Q: What does PBEsol+D3(BJ) give for triclinic SrCl4 in P-1?
A: The hole mass (harmonic mean over directions) is 2.372 m_e.

Task: estimate the DFT (PBEsol) result for a neutral aluminum monovacancy in tetragonal Al2Se3 in I4_1md (30-atom simulation cell, Al-rich chemical potentials).
Answer: formation energy 3.3 eV